{"compound": "Ca₂Cu₃In₅", "space_group": "Cmc2₁", "method": "DFT-r2SCAN", "per-atom electron population of the occupied Cu(3d) states": 9.8, "centroid of the occupied Cu 3d PDOS (EF = 0) [eV]": -3.15, "per-atom electron population of the occupied In(5s) states": 1.3, "centroid of the occupied In 5s PDOS (EF = 0) [eV]": -5.48, "per-atom electron population of the occupied In(5p) states": 2.5, "centroid of the occupied In 5p PDOS (EF = 0) [eV]": -2.74}
{"compound": "PbGdAgSe₃", "space_group": "P2₁/m", "method": "r²SCAN+rVV10", "per-atom electron population of the occupied Ag(4d) states": 9.8, "barycentre of the filled part of the Ag 4d band referenced to the valence band edge Ev [eV]": -3.87, "per-atom electron population of the occupied Pb(6s) states": 2.0, "barycentre of the filled part of the Pb 6s band referenced to the valence band edge Ev [eV]": -7.35, "per-atom electron population of the occupied Pb(6p) states": 1.5, "per-atom electron population of the occupied Gd(5d) states": 1.9}
{"compound": "Y₃RhPt₂In₂Ge", "space_group": "Amm2", "method": "DFT-r2SCAN", "per-atom electron population of the occupied Y(4d) states": 2.0, "centroid of the occupied Y 4d PDOS (EF = 0) [eV]": -2.71, "per-atom electron population of the occupied Rh(4d) states": 8.4, "centroid of the occupied Rh 4d PDOS (EF = 0) [eV]": -2.50, "per-atom electron population of the occupied Pt(5d) states": 9.0, "centroid of the occupied Pt 5d PDOS (EF = 0) [eV]": -3.47}
{"compound": "Co₃Ga", "space_group": "Immm", "method": "DFT-r2SCAN", "per-atom electron population of the occupied Co(3d) states": 7.8, "centroid of the occupied Co 3d PDOS (EF = 0) [eV]": -2.93, "per-atom electron population of the occupied Ga(4s) states": 1.2, "centroid of the occupied Ga 4s PDOS (EF = 0) [eV]": -7.94, "per-atom electron population of the occupied Ga(4p) states": 2.7, "centroid of the occupied Ga 4p PDOS (EF = 0) [eV]": -4.49}
{"compound": "TbFe₂Al₁₀", "space_group": "Cmcm", "method": "DFT-r2SCAN", "per-atom electron population of the occupied Tb(5d) states": 2.4, "centroid of the occupied Tb 5d PDOS (EF = 0) [eV]": -2.66, "per-atom electron population of the occupied Fe(3d) states": 7.2, "centroid of the occupied Fe 3d PDOS (EF = 0) [eV]": -1.58, "per-atom electron population of the occupied Al(3p) states": 2.2, "centroid of the occupied Al 3p PDOS (EF = 0) [eV]": -4.02}
{"compound": "Ta₂NbMo", "space_group": "P4/mmm", "method": "DFT-r2SCAN", "per-atom electron population of the occupied Ta(5d) states": 3.9, "centroid of the occupied Ta 5d PDOS (EF = 0) [eV]": -1.84, "per-atom electron population of the occupied Nb(4d) states": 4.3, "centroid of the occupied Nb 4d PDOS (EF = 0) [eV]": -1.70, "per-atom electron population of the occupied Mo(4d) states": 5.3, "centroid of the occupied Mo 4d PDOS (EF = 0) [eV]": -1.95}
{"compound": "Sr₂NpHfS₆", "space_group": "P2₁/c", "method": "DFT-r2SCAN", "per-atom electron population of the occupied Np(6d) states": 2.4, "per-atom electron population of the occupied Np(5f) states": 3.9, "barycentre of the filled part of the Np 5f band referenced to the valence band edge Ev [eV]": -0.70, "per-atom electron population of the occupied Hf(5d) states": 2.6, "per-atom electron population of the occupied S(3p) states": 4.9, "barycentre of the filled part of the S 3p band referenced to the valence band edge Ev [eV]": -2.04}
{"compound": "Ba2SnOF6", "space_group": "Cc", "method": "DFT-r2SCAN", "per-atom electron population of the occupied Ba(5p) states": 5.9, "barycentre of the filled part of the Ba 5p band referenced to the valence band edge Ev [eV]": -9.18, "per-atom electron population of the occupied Sn(5s) states": 0.6, "barycentre of the filled part of the Sn 5s band referenced to the valence band edge Ev [eV]": -6.31, "per-atom electron population of the occupied Sn(5p) states": 0.8, "barycentre of the filled part of the Sn 5p band referenced to the valence band edge Ev [eV]": -3.76}